First-principles data

r²SCAN gives the 12 Ga atoms in amorphous Ga-Zn oxide (Ga:Zn = 1:5) (defect-free, quenched sample 7) (remark: not checked against measurements; a learned potential made the glass) a standard deviation over atoms of the initial-state Ga 1s shift of 0.21 eV, a lowest initial-state Ga 1s binding-energy shift (relative to their mean) of -0.29 eV and a highest initial-state Ga 1s binding-energy shift (relative to their mean) of 0.30 eV.
r²SCAN predicts that the 48 Ga atoms in amorphous indium gallium oxide with an atomic In:Ga ratio of 1:2 (quenched, defect-free, sample ID 7) (remark: not checked against measurements; a learned potential made the glass) has a standard deviation over atoms of the initial-state Ga 1s shift of 0.24 eV, a lowest initial-state Ga 1s binding-energy shift (relative to their mean) of -0.39 eV and a highest initial-state Ga 1s binding-energy shift (relative to their mean) of 0.51 eV.
r²SCAN gives the 48 Ga atoms in amorphous In-Ga-Zn oxide (In:Ga:Zn = 1:4:1) (defect-free, quenched sample 4) (remark: not checked against measurements; a learned potential made the glass) a standard deviation over atoms of the initial-state Ga 1s shift of 0.31 eV, a lowest initial-state Ga 1s binding-energy shift (relative to their mean) of -0.69 eV and a highest initial-state Ga 1s binding-energy shift (relative to their mean) of 0.55 eV.
r²SCAN gives the 72 Ga atoms in am-Ga2O3 (quenched, defect-free, sample ID 7) (remark: not checked against measurements; a learned potential made the glass) a standard deviation over atoms of the initial-state Ga 1s shift of 0.27 eV, a lowest initial-state Ga 1s binding-energy shift (relative to their mean) of -0.61 eV and a highest initial-state Ga 1s binding-energy shift (relative to their mean) of 0.65 eV.